With r2SCAN, we obtain for VZn2Al in P4/mmm (no spin) a mean atomic volume of 13.7 A^3/atom.